Simulation summary

According to optB88-vdW//rev-vdW-DF2, the reaction Ir(acac)(CO)2* + O* → Ir(CO)2* + CH3C(O)2CHC(CH3)O* on Ir(211) (acac: acetylacetonate) (remark: this method puts whole depositions too far uphill) has a ΔrE for separately adsorbed species of 0.56 eV.

According to r2SCAN-D4//ωB97X-D3(BJ), the gas-phase dissociative electron attachment e⁻ + AlMeF2 → AlMeF + F⁻ (remark: not checked against measurements) has a thermochemical threshold Eth(0 K) of 3.38 eV.

According to rev-vdW-DF2, the band of the Mo-N stretch of NH bonded to Al and Mo (mixed with the Al-N stretch of NH bonded to Al and Mo; bend of NH bonded to Al and Mo; one mode per cell) at the reacting site after the step N-H* + MoO2Cl2 → N-MoO2Cl* + HCl on AlN(10-10) surface with each top-layer Al capped by one NH2 and each top-layer N by one H (cell area 0.9 nm²) (remark: the product may have lower forms) has an avg. bond length (stretching bonds) of 1.942 Å.

According to r2SCAN with HSE06 band edges, interstitial Al in MgO (Fm-3m) (with the pure elements as reservoirs) (remark: a lower state may be missing; an unsure finite-size correction; not checked against measurements) has an E_form (EF at midgap) of 5.77 eV and a defect charge state q (EF at midgap) of 3 e.